compound, case, theory, result
cubic GaP, point defect Oᵢ, r²SCAN, Bader charge of the O atom (defect charge 0) -1.47 e; Bader charge of the O atom (defect charge -2) -1.33 e
Ru(101̄1) surface reaction C2(ad) → 2 C(ad), -, RPBE//rev-vdW-DF2, activation barrier from the adsorbed reactant 0.63 eV